{"formula": "perfect fcc lattice of copper", "case": "strained in tension perpendicular to (001) at 0 K, lateral lattice vectors frozen, shear not allowed, minimal cell and hence no slip, tensile stress > 0", "xc": "r2SCAN", "normal stress σ_n (ε = 18%) [GPa]": 22.1, "normal stress σ_n (ε = 21%) [GPa]": 23.9, "normal stress σ_n (ε = 24%) [GPa]": 25.3, "normal stress σ_n (ε = 27%) [GPa]": 26.3, "normal stress σ_n (ε = 30%) [GPa]": 26.8, "normal stress σ_n (ε = 33%) [GPa]": 26.9}
{"formula": "bare amorphous HfO2", "case": "C atom (in C5H7O2; bonded to 3 H and C; one of 2 alike) of reacted acetylacetone (enol) (split into C5H7O2 (on Hf) and H (on O)), coverage 0.84 per nm²", "xc": "PBEsol ΔSCF on r²SCAN+rVV10 geometries", "remark": "its lab check passed, but had no case like this; one small patch, and a learned potential made the glass; other products may be lower", "C 1s binding energy (referenced to the vacuum level of the adsorbate-free surface, calibrated to one measured line) [eV]": 290.95}
{"formula": "gaseous VCp(OH)", "case": "name: (cyclopentadienyl)(hydroxo)vanadium", "xc": "binary-encounter-Bethe (BEB) theory on Hartree-Fock orbitals with an ωB97M-V threshold", "remark": "not checked against measurements", "50 eV total electron ionisation (EI) cross-section [Å²]": 14.9, "70 eV total electron ionisation (EI) cross-section [Å²]": 16.0, "100 eV total electron ionisation (EI) cross-section [Å²]": 15.8, "200 eV total electron ionisation (EI) cross-section [Å²]": 12.9, "500 eV total electron ionisation (EI) cross-section [Å²]": 7.77, "1000 eV total electron ionisation (EI) cross-section [Å²]": 4.77}
{"formula": "Si(100)-2×1 fully terminated by H–Si–Si–H dimers", "case": "reaction Si-H* + Al(acac)3 → Si-Al(acac)2* + Hacac (ligand exchange on a hydrogen-ended surface), 1.18 nm² supercell", "xc": "HSE06-D3(BJ)//r²SCAN+rVV10", "remark": "not checked against measurements; crowded by its periodic images", "E_a (from the adsorbed state) [eV]": 2.18, "relative energy of the TS (separated reactants = 0) [eV]": 1.34, "E_a,rev (from adsorbed products) [eV]": 0.15}